Computed values

We ran B3LYP on HfZrTi2O8 [C222] and found that its calculated smallest valence-to-conduction band gap at the same k-point is 4.040 eV.